First-principles data

At the transition-state theory on ωB97M-V//r2SCAN+rVV10 level, the reaction O-H* + SiMe2(tBu)(NMe2) → O-SiMe2(tBu)* + HNMe2 (SiMe2(tBu)(NMe2) = (tert-butyl)(dimethylamino)dimethylsilane) on amorphous HfO2 with 6.7 OH per 100 Å² of surface (1.19 nm² cell, gas at 10 Pa) (remark: r2SCAN+rVV10 missed its lab check on sticking probabilities; one patch of a glass that a learned potential made) shows an Arrhenius activation energy Ea with the adsorbed state as initial state, T = 250 °C of 1.38 eV, a log10 of the forward rate constant from the adsorbed state (s⁻¹) at 250 °C of -2.3, a log10(k_−1/s⁻¹) for the reverse step at 250 °C of -4.7 and a log10 of the reaction probability per surface collision at 250 °C of -10.9.

At the transition-state theory on optB88-vdW//r2SCAN+rVV10 level, the reaction Si-H* + Ru(C6H6)(chd) → Si-Ru(chd)(C6H6·H)* (Ru(C6H6)(chd) = (benzene)(1,3-cyclohexadiene)ruthenium) on dimerized Si(100)-(2×1) surface saturated with one H atom per dimer atom (1.18 nm² cell, gas at 10 Pa) (remark: r2SCAN+rVV10 missed its lab check on sticking probabilities; a higher saddle may lie on the way; a lower path may exist; an unconfirmed saddle) shows an Arrhenius activation energy Ea with the adsorbed state as initial state, T = 250 °C of 0.86 eV, a log10 of the forward rate constant from the adsorbed state (s⁻¹) at 250 °C of 4.5, a log10(k_−1/s⁻¹) for the reverse step at 250 °C of 7.4 and a log10 of the forward rate per site in s⁻¹ at 250 °C, ignoring the reverse reaction of -2.6.

At the transition-state theory on optB88-vdW//r2SCAN+rVV10 level, the reaction Ru(PhEt)(Et-chd) → Ru(PhEt)* + Et-chd (Ru(PhEt)(Et-chd) = (1-ethyl-1,4-cyclohexadiene)(ethylbenzene)ruthenium) at a full inhibitor layer of bis(dimethylamino)dimethylsilane (bound by SiMe2(NMe2)2 + H* → SiC4H12N* + C2H7N; 2.1 per nm²) on amorphous SiO2 with 4.1 OH per 100 Å² of surface (1.45 nm² cell, gas at 10 Pa) (remark: not checked against measurements; from a constrained structure, not a true saddle; one patch of a glass that a learned potential made; the slab has a lower form; the true top may be higher; with estimated vibrations) shows an Arrhenius activation energy Ea with the adsorbed state as initial state, T = 250 °C of 2.91 eV, a log10 of the forward rate constant from the adsorbed state (s⁻¹) at 250 °C of -15.0 and a log10 of the reaction probability per surface collision at 250 °C of -23.5.

According to transition-state theory on HSE06-D3(BJ)//r2SCAN+rVV10, the reaction O-H* + Mo(cht)(CO)3 → O-Mo(CO)3(cht·H)* (Mo(cht)(CO)3 = tricarbonyl(cycloheptatriene)molybdenum) on β-Si3N4(0001) with 6.0 OH and 6.0 NH per nm² (1.50 nm² cell, gas at 10 Pa) (remark: r2SCAN+rVV10 missed its lab check on sticking probabilities; the slab has a lower form; with estimated vibrations) has an Arrhenius activation energy Ea with the adsorbed state as initial state, T = 250 °C of 1.27 eV, a log10 of the forward rate constant from the adsorbed state (s⁻¹) at 250 °C of -0.6, a log10(k_−1/s⁻¹) for the reverse step at 250 °C of 2.7 and a log10 of the forward rate per site in s⁻¹ at 250 °C, ignoring the reverse reaction of -7.7.